DFT results

LAK on r2SCAN geometries run on amorphous InGaZnO4 (cooled at 270 K/ps), O atom (bonded to 3 Zn; to 1 In and 3 Zn without the defect; 2.92 Å from the defect) at an O vacancy holding one H (charge -1; as H on metal; the missing O was bonded to 1 In and 3 Zn; nearest metals In at 1.6 Å, In at 1.8 Å, Zn at 2.0 Å, Zn at 3.6 Å and In at 3.9 Å) (remark: such values missed their lab check; a learned potential made the glass; metals trap two of the electrons, and in HSE06 such forms are almost never as stable as charge +1; includes a lasting rearrangement of the glass) finished: nuclear quadrupole coupling constant C_Q of ¹⁷O = 4.30 MHz
r2SCAN ΔSCF on r2SCAN+rVV10 geometries run on α-cristobalite SiO2(101) with 4.9 Q³ silanols/nm², surface O atom (bonded to H and Si, and to Hf of the adsorbate; level with the adsorbate-free surface's top heavy atom) beside the adsorbed product of the step O-Hf(NEtMe)3* + MeOH → O-Hf(NEtMe)2(OMe)* + HNEtMe (earlier: Hf(NEtMe)4 binds at O-H and loses NEtMe as HNEtMe), coverage 0.61 per nm² (remark: its lab check passed, but had no case like this; the product may have lower forms) finished: O 1s core-level binding energy (CLBE, from the surface's pre-adsorption vacuum level, aligned to one measured peak) = 538.87 eV, oxygen 1s core-electron binding energy shift (ΔCEBE) from the same level in the substrate = 0.89 eV, O 1s core-level shift excluding final-state screening, relative to the same line of the substrate = 0.75 eV, final-state contribution to the O 1s core-level shift relative to the substrate peak = 0.14 eV